| Formula | Symmetry | System | Functional | Result |
|---|---|---|---|---|
| tetragonal C41Si39 | P-4 | - | r2SCAN meta-GGA | bulk modulus 230 GPa |
| trigonal Hf10N20Y9 | P-3m1 | - | r2SCAN meta-GGA | bulk modulus 201 GPa |
| triclinic CdCu4Ge2O8Zn | P1 | - | r2SCAN meta-GGA | net moment 0.0 μB/atom |
| tetragonal ordered Sn0.25Ge0.75O2 | P-421m | (201) surface | r2SCAN meta-GGA | surface energy 1.1 J/m2 |